| crystal | symmetry | system | functional | remark | result |
|---|---|---|---|---|---|
| zinc-blende GaAs | F-43m | interstitial Cl | r2SCAN with HSE06 band edges | a lower state may be missing; spin-orbit coupling matters here, and is left out | ε(+1/-1) − Ev 0.97 eV; Ec − ε(+1/-1) 0.39 eV |
| cristobalite-like GeSe2 | I-42d | O interstitial defect (O(i)) | G0W0 from r2SCAN + r2SCAN+rVV10 relaxation energies | a lower state may be missing; the guest may have taken a host atom's site; not converged with the cell's size; not checked against measurements | ε(+2/0) − Ev 0.39 eV |
| o-HfO2 | Pca21 | Lu substituting for Hf (Lu(Hf)), M_tot = 1 μ_B at q = 0, M_tot = 0 μ_B at q = -1 | HSE | the same atoms are lower as another defect; the host itself traps this carrier about as well | ε(0/-1) − Ev 0.58 eV; Ec − ε(0/-1) 5.51 eV |
| substitutional nitrogen impurity (N_O) in amorphous In-Ga-Zn-O of composition In:Ga:Zn = 2:1:2 | - | O site, originally CN = 4 with r(Zn–O) = 2.03, 2.08 Å and r(In–O) = 2.11, 2.25 Å | r²SCAN | a learned potential made the glass; not checked against measurements, and a related check on crystals missed; one site in one model; in a larger cell the conduction band may take its electrons | ε(+1/-1) − Ev 0.79 eV |
| WS2 (2H, freestanding monolayer) with an in-plane pair of adjacent V_S defects | - | - | r2SCAN+rVV10 + spin-orbit coupling | such values missed their lab check | ε(0/-1) − Ev 1.43 eV; Ec − ε(0/-1) 0.28 eV; (0/-1) charge transition level relative to the vacuum level -4.29 eV |
| In_Ga point defect in suspended monolayer GaS | - | - | dielectric-dependent range-separated hybrid r2SCAN | such values missed their lab check | ε(0/-1) − Ev 4.12 eV; Ec − ε(0/-1) 0.17 eV; (0/-1) charge transition level relative to the vacuum level -3.22 eV |
| alpha-quartz SiO2 | P3221 | Cr substituting for Si (Cr(Si)), M_tot = 1 μ_B at q = +1, M_tot = 2 μ_B at q = 0 | HSE | - | ε(+1/0) − Ev 1.58 eV; Ec − ε(+1/0) 6.24 eV |
| monoclinic ZrO2 | - | C interstitial defect (C(i)), lowest-energy structure taken separately for each charge | DD-r2SCAN | not checked against measurements | ε(+4/+2) − Ev 2.72 eV; pressure coefficient of the (+4/+2) charge transition level with respect to the valence band edge -40 meV/GPa; ∂(E_CBM − ε(+4/+2))/∂P 42 meV/GPa |